| Formula | Space group | System | Theory | Result |
|---|---|---|---|---|
| Ca2Pd2Sb | C2/c | (101) surface, ending in Pd over Ca | DFT (r2SCAN) | displacement of surface palladium atoms away from the middle of the slab -0.31 angstrom |
| Mg6GaGe2 | Immm | (001) surface, ending in half a plane of Mg2Ga over Mg2Ge | DFT (r2SCAN) | displacement of surface magnesium atoms away from the middle of the slab -0.12 angstrom; displacement of surface gallium atoms away from the middle of the slab 0.01 angstrom |
| 1T-silicon ditelluride(01-13) surface | P-3m1, trigonal | outermost layer Te, subsurface Si | r2SCAN+rVV10 | displacement of surface tellurium atoms away from the middle of the slab 0.04 angstrom |
| Co3Ni8(010) surface | C2/m, monoclinic | outermost layer Co3Ni8, subsurface Co3Ni8 | DFT (r2SCAN) | displacement of surface nickel atoms away from the middle of the slab -0.05 angstrom; displacement of surface cobalt atoms away from the middle of the slab -0.01 angstrom |
| TlSmSe2 | R-3m | (10-14) surface, ending in Se over TlSm | r2SCAN+rVV10 | displacement of surface selenium atoms away from the middle of the slab -0.05 angstrom |
| Cd2ZnTe3 | Cc | (010) surface, ending in CdZnTe2 over Te | r2SCAN+rVV10 | displacement of surface cadmium atoms away from the middle of the slab -0.52 angstrom; displacement of surface tellurium atoms away from the middle of the slab 0.22 angstrom; displacement of surface zinc atoms away from the middle of the slab -0.58 angstrom |
| Ru3Al2B2(110) surface | Cmmm, orthorhombic | outermost layer Al, subsurface B | DFT (r2SCAN) | displacement of surface aluminum atoms away from the middle of the slab -0.12 angstrom |
| Ni2Ge | P63/mmc | (0001) surface, ending in half a plane of Ni over NiGe | DFT (r2SCAN) | displacement of surface nickel atoms away from the middle of the slab -0.32 angstrom |
| Zr5TaN6(10-1) surface | C2/m, monoclinic | outermost layer Zr5TaN6, subsurface Zr5TaN6 | DFT (r2SCAN) | displacement of surface nitrogen atoms away from the middle of the slab 0.09 angstrom; displacement of surface zirconium atoms away from the middle of the slab -0.11 angstrom; displacement of surface tantalum atoms away from the middle of the slab -0.23 angstrom |
| SmTl3 | Pm-3m | (111) surface, ending in SmTl3 over SmTl3 | DFT (r2SCAN) | displacement of surface samarium atoms away from the middle of the slab -0.19 angstrom; displacement of surface thallium atoms away from the middle of the slab 0.21 angstrom |
| D0a TiCu3(001) surface | - | outermost layer 2 Cu, subsurface Cu | DFT (r2SCAN) | displacement of surface copper atoms away from the middle of the slab -0.06 angstrom |
| ZrTiInN | P-3m1 | (10-10) surface, ending in In (out of ZrTiIn) over ZrTi (out of ZrTiIn) and 2 N | DFT (r2SCAN) | displacement of surface indium atoms away from the middle of the slab -0.07 angstrom |
| Li2SnTeO6(100) surface | Pnn2, orthorhombic | outermost layer O, subsurface 2 O | DFT (r2SCAN) | displacement of surface oxygen atoms away from the middle of the slab -0.15 angstrom |
| chalcopyrite cadmium silicon arsenide(110) surface | - | outermost layer As, subsurface CdSi | DFT (r2SCAN) | displacement of surface arsenic atoms away from the middle of the slab 0.36 angstrom |
| monteponite (cadmium(II) oxide) | - | (111)-oriented surface, outermost layer half a layer of O, subsurface Cd | DFT (r2SCAN) | displacement of surface oxygen atoms away from the middle of the slab -0.29 angstrom |
| ordered Ga0.875Al0.125As(100) surface | F-43m, cubic | outermost layer half a layer of Ga, subsurface 4 As | DFT (r2SCAN) | displacement of surface gallium atoms away from the middle of the slab -1.17 angstrom |